First-principles data

r²SCAN gives HfRh4Zn2In intermetallic (#123) a permittivity at 633 nm (ε1) of 4.6 and a permittivity at 633 nm (ε2) of 21. r²SCAN gives Hf6IrSn2 intermetallic (#189) a states at the Fermi level per eV per atom of its element (Hf 5d) of 0.76, a states at the Fermi level per eV per atom of its element (Ir 5d) of 0.30, a states at the Fermi level per eV per atom of its element (Sn 5s) of 0.011 and a states at the Fermi level per eV per atom of its element (Sn 5p) of 0.17. r2SCAN+rVV10 gives cubic K3Sb a distance to the next valence band of 0.00 eV. r²SCAN predicts that SrCoZr2N4 (strontium cobalt zirconium nitride) (#63) has an electrons per atom (filled shells, Co 3d) of 7.3, a band centre from the valence band top (filled shells, Co 3d) of -2.87 eV, an electrons per atom (filled shells, Zr 4d) of 2.2, a band centre from the valence band top (filled shells, Zr 4d) of -3.72 eV, an electrons per atom (filled shells, N 2p) of 4.3 and a band centre from the valence band top (filled shells, N 2p) of -3.48 eV. r²SCAN predicts that HfAs2 (hafnium arsenide) (#62) has an absorption of a small sphere in water (400 to 700 nm) of 8.0 μm²/μm³ and an absorption of a small sphere in water (700 to 1350 nm) of 3.1 μm²/μm³. r²SCAN gives Ba2Pd3PtSn4 intermetallic (#115) an interband ε2 (0.5 eV) of 55, an interband ε2 (0.75 eV) of 54, an interband ε2 (1 eV) of 33, an interband ε2 (1.25 eV) of 25, an interband ε2 (1.5 eV) of 20 and an interband ε2 (2 eV) of 11. r²SCAN gives AgNpTiO6 (silver neptunium titanium oxide) (#163) a nearest neighbours (Ti–O) of 1.96 Å, a nearest neighbours (Np–O) of 2.02 Å and a nearest neighbours (Ag–O) of 2.42 Å. r²SCAN gives α-LiGaO2 a bulk modulus of 141 GPa. r²SCAN gives YIrGaAl4 intermetallic (#123) a mean Bader basin volume (Y) of 15.3 Å³, a mean Bader basin volume (Ir) of 42.0 Å³, a mean Bader basin volume (Ga) of 24.0 Å³ and a mean Bader basin volume (Al) of 11.2 Å³. r²SCAN gives Fe9ZnGe2 (iron zinc germanide) (#139) an electrons per atom (filled shells, Ge 4p) of 3.4 and a band centre from the Fermi level (filled shells, Ge 4p) of -4.62 eV. r2SCAN+rVV10 predicts that C8H12ClN3O3S (P21) has a mean electron effective mass of 8.70 electron masses. r²SCAN gives Ir3B2 (Imma) a volume of 11.7 Å³ per atom. HSE06 gives Sr11InP9 (strontium indium phosphide) (#45) a computed least direct gap of 2.03 eV and a computed band gap with spin-orbit coupling of 2.02 eV. r2SCAN+rVV10 predicts that SrTb2Se4 (strontium terbium selenide) (#62) has an electron density of states mass of 0.57 m_e, an effective density of conduction states at 300 K of 1.1e+19 per cm³, a distance to the next conduction band of 0.23 eV, a hole mass of 0.73 m_e, a hole density of states mass of 1.1 m_e and an effective density of valence states at 300 K of 3.1e+19 per cm³. r²SCAN gives Zr4InN2 (zirconium indium nitride) (#63) an elastic constant (C11) of 269 GPa, an elastic constant (C12) of 116 GPa, an elastic constant (C13) of 110 GPa, an elastic constant (C22) of 250 GPa, an elastic constant (C23) of 119 GPa and an elastic constant (C33) of 262 GPa. r²SCAN predicts that RbNa2ZrF8 (rubidium sodium zirconium fluoride) (#10) has an electron density of states mass of 15 m_e, an effective density of conduction states at 300 K of 1.4e+21 per cm³, a distance to the next conduction band of its spin of 4.86 eV, a hole density of states mass of 24 m_e, an effective density of valence states at 300 K of 2.9e+21 per cm³ and a distance to the next valence band of its spin of 0.16 eV.